Simulation summary

compound & system & theory & remark & coverage-induced change in adsorption energy from the clean surface (positive if weaker) [eV] \\
\hline
TiF4 adsorbed on Al-terminated Al3Ti(110) precovered with 17.1 H per nm² & 1.4 nm² cell & r2SCAN+rVV10//rev-vdW-DF2 & the same calculation in rev-vdW-DF2 missed its lab check on clean surfaces; the search may have missed a lower arrangement of the layer; it binds differently on the clean surface & 1.50 \\
SiH3N(CH3)2* on Si-terminated CoSi2(111) at a preadsorbed EtCp coverage of 3.4 nm⁻² & 1.49 nm² cell & optB88-vdW//rev-vdW-DF2 & the same calculation in rev-vdW-DF2 missed its lab check on clean surfaces; the layer has a lower arrangement that the search missed; the clean surface's cell may differ in width; it binds differently on the clean surface & 0.47 \\
CH3OH(ad) on a Rh(111) slab preloaded with 1.3 acac ligands per nm² & 1.57 nm² cell, acac: acetylacetonate & rev-vdW-DF2 & this method missed its lab check on clean surfaces; the clean surface's cell may differ in width & -0.17 \\
BH2 adsorbed on Ir(211) precovered with 14.6 F per nm² & 1.09 nm² cell & RPBE//rev-vdW-DF2 & the same calculation in rev-vdW-DF2 missed its lab check on clean surfaces; the layer rearranges into a higher form than its reference, and a lower one may exist; an adsorbed state may be short-lived; the layer has a lower arrangement that the search missed & 1.13 \\
RuCl4 adsorbed on Ru(0001) already carrying 5.9 CH3 adsorbates per square nanometre & 1.02 nm² cell & optB88-vdW//rev-vdW-DF2 & the same calculation in rev-vdW-DF2 missed its lab check on clean surfaces; it may split as it lands & 1.63 \\
adsorbed MoCl4 on tetragonal MoSi2(112) (Si termination, 7.3 H/nm² preadsorbed) & 1.24 nm² cell & optB88-vdW//rev-vdW-DF2 & the same calculation in rev-vdW-DF2 missed its lab check on clean surfaces; it may split as it lands & 0.67 \\
SiH3SiH2SiH2 adsorbed on Cl-precovered (8.9 nm⁻²) Si-terminated Mo3Si(110) & 1.35 nm² cell & RPBE//rev-vdW-DF2 & the same calculation in rev-vdW-DF2 missed its lab check on clean surfaces; the surface itself rearranges; the layer rearranges into a higher form than its reference, and a lower one may exist; an adsorbed state may be short-lived; an adsorbate has partly split & 2.60 \\
RhCl(CO)2 adsorbate on RhSi(011) in the MnP structure type (axis setting b < a < c), Si-terminated and precovered with 7.6 Cl atoms per nm² & 1.58 nm² cell & RPBE//rev-vdW-DF2 & the same calculation in rev-vdW-DF2 missed its lab check on clean surfaces; the layer rearranges into a higher form than its reference, and a lower one may exist; an adsorbed state may be short-lived; it may split as it lands & 2.66 \\
SiH2Cl2 adsorbed on Ni-precovered (15.6 nm⁻²) Si-terminated NiSi2(111) & 1.15 nm² cell & r2SCAN+rVV10//rev-vdW-DF2 & the same calculation in rev-vdW-DF2 missed its lab check on clean surfaces; an adsorbed state may be short-lived; it may split as it lands; it binds differently on the clean surface & -1.84 \\
Sc(Me-amd)3 adsorbed on Al/Sc-terminated Al3Sc(111) precovered with 6.9 CH3 per nm² & 2.03 nm² cell, Me-amd: N,N'-dimethylacetamidinate & optB88-vdW//rev-vdW-DF2 & the same calculation in rev-vdW-DF2 missed its lab check on clean surfaces; it binds differently on the clean surface & 1.55 \\
NbBr5 adsorbed on H-precovered (9.8 nm⁻²) Si-terminated NbSi2(10-12) & 1.53 nm² cell & rev-vdW-DF2 & this method missed its lab check on clean surfaces; the surface itself rearranges; the layer rearranges into a higher form than its reference, and a lower one may exist; it may split as it lands; an adsorbed state may be short-lived & 1.37 \\
SiHI2 adsorbed on Ni/Si-terminated NiSi(111) precovered with 6.9 Cl per nm² & 1.16 nm² cell & RPBE//rev-vdW-DF2 & the same calculation in rev-vdW-DF2 missed its lab check on clean surfaces; an adsorbed state may be short-lived & 1.78 \\
SiH4 adsorbed on Si-terminated tetragonal WSi2(112) precovered with 18.5 W per nm² & 1.24 nm² cell & optB88-vdW//rev-vdW-DF2 & the same calculation in rev-vdW-DF2 missed its lab check on clean surfaces; an adsorbed state may be short-lived; it may split as it lands; the layer is metastable; it binds differently on the clean surface & -2.39 \\
MoH2Cp2 adsorbed on Mo(110) precovered with 4.6 NH per nm² & 1.75 nm² cell & r2SCAN+rVV10//rev-vdW-DF2 & the same calculation in rev-vdW-DF2 missed its lab check on clean surfaces; an adsorbate's ring lies on the surface, and has nearly left its metal; an adsorbed state may be short-lived; it may split as it lands & 0.72 \\
SiH2I2 adsorbate on the CoSi(100) slab with mixed Co–Si termination and a pre-existing adlayer of 4.3 PF3 units per nm² & 1.17 nm² cell & r2SCAN+rVV10//rev-vdW-DF2 & the same calculation in rev-vdW-DF2 missed its lab check on clean surfaces; an adsorbate has partly split; an adsorbed state may be short-lived; it may split as it lands; the slab's lower magnetic state isn't used; it binds differently on the clean surface & 1.68 \\
SiHI2 on Si-terminated C54 TiSi2(111) with preadsorbed C6H6 (1.7 nm⁻²) & 1.82 nm² cell & RPBE//rev-vdW-DF2 & the same calculation in rev-vdW-DF2 missed its lab check on clean surfaces; the clean surface's cell may differ in width & 0.02 \\
Ni(iPr-amd)2 adsorbed on Al/Ni-terminated NiAl(110) precovered with 2.4 CH3 per nm² & 1.64 nm² cell, iPr-amd: N,N'-diisopropylacetamidinate & r2SCAN+rVV10//rev-vdW-DF2 & the same calculation in rev-vdW-DF2 missed its lab check on clean surfaces; it binds differently on the clean surface & -0.33 \\
adsorbed SiH3SiHSiH3 on the Ni-terminated δ-phase Ni2Si(100) slab (lattice parameters b < a < c) with a preadsorbed CO coverage of 5.7 nm⁻² & 1.05 nm² cell & rev-vdW-DF2 & this method missed its lab check on clean surfaces; the layer rearranges into a higher form than its reference, and a lower one may exist; an adsorbate has partly split; a bond is so stretched that an adsorbate may be little more than its pieces; an adsorbed state may be short-lived & 2.18 \\
Al(N(CH3)2)3 adsorbed on Al-terminated RuAl(100) precovered with 11.2 F per nm² & 1.61 nm² cell & r2SCAN+rVV10//rev-vdW-DF2 & the same calculation in rev-vdW-DF2 missed its lab check on clean surfaces; the layer rearranges into a higher form than its reference, and a lower one may exist; the search may have missed a lower arrangement of the layer; it binds differently on the clean surface & -0.50 \\
SiH3SiHSiH3 adsorbed on Ru/Si-terminated CsCl-type RuSi(110) precovered with 2.1 tmm per nm² & 0.97 nm² cell, tmm: trimethylenemethane & RPBE//rev-vdW-DF2 & the same calculation in rev-vdW-DF2 missed its lab check on clean surfaces; the surface itself rearranges; a bond is so stretched that an adsorbate may be little more than its pieces; the layer rearranges into a higher form than its reference, and a lower one may exist; an adsorbed state may be short-lived & 0.84 \\
SiH2I2 adsorbed on the Si-terminated (10-12) face of TaSi2 after preadsorption of 7.9 CH3O species per nm² & 1.53 nm² cell & RPBE//rev-vdW-DF2 & the same calculation in rev-vdW-DF2 missed its lab check on clean surfaces; the surface itself rearranges; the layer rearranges into a lower form than its reference; an adsorbed state may be short-lived; it may split as it lands; the layer has a lower arrangement that the search missed; the search may have missed a lower arrangement of the layer; may include a further rebuilding of the surface; it binds differently on the clean surface & 0.16 \\